DFT results

| compound | symmetry | theory | result |
|---|---|---|---|
| tetragonal Ti₃Cu₄ | No. 139 | r²SCAN | intraband plasma frequency 3.27 eV; rms band velocity at the Fermi level 4.09 ×10⁵ m/s; ρ·λ 19.4 ×10⁻¹⁶ Ω m²; lowest Drude plasma frequency 1.80 eV; largest intraband plasma frequency 3.80 eV; ρλ product along the best axis 14.4 ×10⁻¹⁶ Ω m² |
| Lu2Ta2O7Cl2 | C2/m | HSE | theoretical band gap 4.55 eV |